DFT results

amorphous multicomponent oxide with In, Ga and Zn cations in a mole ratio of 2:2:1, O atom (neighbours Ga at 1.89 Å (which has 4 O), In at 2.13 Å (5 O), In at 2.27 Å (5 O), In at 2.32 Å (5 O)), defect-free, quenched sample 7, 1 eV broadening, energy scale calibrated to ZnO's measured peak by LAK with a full core hole on r2SCAN geometries (remark: not checked against measurements; a learned potential made the glass) => O K-edge XAS peak cross-section (1st of 3 peaks) 1.25 Mb, O K-edge absorption cross section at the 2nd of 3 peaks 0.64 Mb, absolute height of the 3rd of 3 oxygen K-edge absorption peaks 0.65 Mb
surface reaction SiHI2(a) → SiHI(a) + I(a) on the Si termination of HfSi(210) (unit cell axes b < c < a) by harmonic transition-state theory on rev-vdW-DF2 (remark: this method missed its lab check on barriers; an adsorbate has partly split) => log10 of the forward rate coefficient in s⁻¹ at 200 °C 11.0, log10 of the forward rate coefficient in s⁻¹ at 300 °C 11.3, log10 of the forward rate coefficient in s⁻¹ at 400 °C 11.4
hexafluoroacetylacetone (enol) adsorbed on fluorinated rutile TiO2(110), with 5.2 terminal F and 5.2 bridging F per nm², coverage 0.87 per nm², intact by HSE06-D3//r2SCAN+rVV10 (remark: not checked against measurements; depends on the slab's thickness; the surface is metastable, as it has a lower form) => electronic adsorption energy ΔE_ads, exothermic negative -0.53 eV
α-cristobalite SiO2(101) bearing 2.4 OSiMe3 groups and 2.4 OH groups per nm², reaction O-H* + AlMe3 → O-AlMe2* + CH4 (first ligand exchange), 1.63 nm² cell by transition-state theory on RPBE//r2SCAN+rVV10 (remark: r2SCAN+rVV10 missed its lab check on barriers) => log10(r/s⁻¹) per free site from the gas at 1 Torr and 100 °C -20.3, log10(r/s⁻¹) per free site from the gas at 1 Torr and 200 °C -16.3, log10(r/s⁻¹) per free site from the gas at 1 Torr and 300 °C -13.7, log10(r/s⁻¹) per free site from the gas at 1 Torr and 400 °C -11.8